According to MACE-MPA-0 (machine-learned potential), selenium substituting for sulfur (Se_S) in Ag3 F2 S1 [C2/m] (on 1 of 5 sublattice sites) has a substitution energy of -0.13 eV. According to PET-MAD-S 1.6 (machine-learned potential), Ba6 In1 Mg2(001) surface [Fmmm] (d_slab = 9.1 Å) has a surface energy γ of 0.34 J/m². At the HISS level, a neutral antimony vacancy (V_Sb) (site 1 of 3) in ordered In0.2Ga0.8P0.4Sb0.6 [R3m] (30-atom supercell) shows a density of electronic states g(E) within roughly 0.4 eV on either side of the Fermi level of 0.134 states/eV per atom. At the GGA-PBEsol level, Mo2 Nb1 W4(010) surface [Fmm2] (d_slab = 8.9 Å) shows a surface energy γ of 3.28 J/m². At the HSE level, ordered Sc0.25In0.5Al0.25N(11-20) surface [R3m] (d_slab = 6.3 Å) shows a VBM depth below vacuum of 4.94 eV. According to GGA-PBEsol, a neutral Ag vacancy in AgAuSn [F-43m] (24-atom cell, from the pure elements) has an energy of formation of 0.53 eV. At the vdW-DF-cx level, a neutral tantalum antisite on the platinum site (Ta_Pt) (next to 3 S and 3 Se) in Pt2 S2 Se4 Ta1 [P3m1] (36-atom supercell) shows a density of electronic states g(E) within roughly 0.4 eV on either side of the Fermi level of 0.378 states/eV per atom. According to MACE-MPA-0 (machine-learned potential), As1 Ni1 S1 [Pca2_1] has a formation energy from the elements of -0.34 eV atom⁻¹. At the SevenNet-l3i5 (machine-learned potential) level, Ag5Cu3 [C2/m] shows a formation energy from the elements of 0.05 eV atom⁻¹. According to GGA-PBEsol, tin substituting for scandium (Sn_Sc) in La2 O7 Sc1 Ta1 [Imma] (on 1 of 4 sublattice sites) has a total magnetization of the cell of 0.996 μB and a largest atomic spin magnetic moment of 0.088 μB. According to HSE, alpha-La2WO6(100) surface (d_slab = 11.0 Å) has a computed lowest direct band-gap energy E_dir of 4.381 eV. According to GGA-PBEsol, Bi substituting for Sb in AuSb [Pnma] (1 in 16) has a density of electronic states g(E) within roughly 0.4 eV on either side of the Fermi level of 0.372 states/eV per atom. At the HSEsol level, barium substituting for strontium (Ba_Sr) (site 1 of 3) in Au3 Sr7 [P6_3mc] (7.14% Ba substitution) shows a density of electronic states g(E) within roughly 0.4 eV on either side of the Fermi level of 0.662 states/eV per atom. According to HLE17, Al2 Cu1 Ni2 Ti1 [Amm2] has a density of electronic states g(E) within roughly 0.4 eV on either side of the Fermi level of 0.739 states/eV per atom. According to r2SCAN+rVV10, Ga1 I4 Y1 [C2/m] has an average spacing between adjacent layers of 6.831 Å. According to MS2, Ni3 Pt1 Si2 [P4mm] has a density of electronic states g(E) within roughly 0.4 eV on either side of the Fermi level of 0.244 states/eV per atom.